According to HSE06, H in an interstitial position in Cu2CdSiSe2S2 [C2, no. 5] has a (1+/1−) charge transition level above the VBM of 1.04 eV and a (1+/1−) charge transition level below the CBM of 0.82 eV.

According to r2SCAN, ordered Sr3.5Ca0.5IrO6 [R32, no. 155] has an electric field gradient (EFG) V_zz at iridium nuclei of -28.7 ×10²¹ V/m² and an Ir quadrupolar asymmetry parameter η_Q of 0.50.

According to r²SCAN with HSE06 band edges, Sb on Cd's site in K3Cd2SbO6 [C2/m] (in the growth that favours it most) (remark: further charges may be stable) has an E_f(q = +1, E_F = E_VBM) of -0.92 eV.

At the r²SCAN+rVV10 with HSE06 band edges level, InGaP2(001) (P-4m2) [zincblende (100)] grown on MgGeP2(001) (I-42d) (remark: not checked against measurements) shows a conduction band offset of InGaP2 with respect to MgGeP2 of 0.02 eV.

According to r2SCAN, SrY2Au2 [P4/mbm, no. 127] has an electric field gradient (EFG) V_zz at gold nuclei of -21.3 ×10²¹ V/m², an Au quadrupolar asymmetry parameter η_Q of 0.35, a magnitude of e²qQ/h at the Au site of 282 MHz and a highest Au NQR frequency of 144 MHz.

According to r²SCAN with HSE06 band edges, Zr on Sc's site in ScGa7N8 [Cm] (in the growth that favours it most) (remark: further charges may be stable) has a defect formation enthalpy with the Fermi energy at midgap of -0.13 eV.

At the r2SCAN level, V2MoAu [P4/nmm, no. 129] shows a magnitude of e²qQ/h at the Au site of 149 MHz and a highest Au NQR frequency of 74.3 MHz.

According to r2SCAN, FeRu2Ir [Pnma, no. 62] has an electric field gradient (EFG) V_zz at iridium nuclei of 2.46 ×10²¹ V/m², an Ir quadrupolar asymmetry parameter η_Q of 0.01, a magnitude of e²qQ/h at the Ir site of 48.6 MHz and a highest Ir NQR frequency of 24.3 MHz.

At the r²SCAN+rVV10 level, SrAg2Sb2 [P4/nmm] shows a daylight transmission at 10 nm thickness of 40 %.

At the HSE06 level, Ba2CoSbO6 [C2/m, no. 12] shows a largest absolute integrated magnetization in any Co atomic sphere of 3.07 μ_B and a largest absolute integrated magnetization in any O atomic sphere of 0.15 μ_B.

At the r2SCAN level, the 197Au Mössbauer spectrum of Sc3AgAu2 [P4/mmm, no. 123] shows a quadrupole splitting ΔE_Q of Au of -0.32 mm/s, an electric field gradient (EFG) V_zz at gold nuclei of -3.03 ×10²¹ V/m² and an Au quadrupolar asymmetry parameter η_Q of 0.00.

According to r2SCAN, Y4Cu3Al [Pmm2, no. 25] has a volume per atom of 22.5 Å³/atom.